Calculated properties

Calculations on triclinic Pt₃PdSe₄S₄ (No. 2) with PBEsol yield a mean distance from Pt to its 4 nearest neighbours of 2.363 Å.
Calculations on triclinic PtPdSe₂S₂ (No. 2) with PBEsol yield a mean distance from Pt to its 4 nearest neighbours of 2.365 Å.
With PBEsol, we obtain for monoclinic PtPdGe (No. 6) a mean distance from Pt to its 4 nearest neighbours of 2.541 Å.